* NiNb2N4 (Immm): DFT (r2SCAN) largest atom-resolved magnetic moment 1.30 μB, magnetization 0.00 T, ferromagnetic stabilization energy relative to the lowest competing magnetic order -42 meV per magnetic atom
* Fe1 Ge4 Ni3 (R3, rhombohedral): DFT (r2SCAN) elastic shear modulus 59 GPa, modulus of elasticity in tension 154 GPa
* Al2 O6 Ru1 (Pbcn, orthorhombic): DFT (r2SCAN) largest atom-resolved magnetic moment 1.17 μB, magnetization 0.28 T, modulus of the electron spin polarization P(EF) 100 %, ferromagnetic stabilization energy relative to the lowest competing magnetic order 6 meV per magnetic atom
* Li5 N1 (C2/m, monoclinic): DFT (r2SCAN) ΔEf -0.2 eV/atom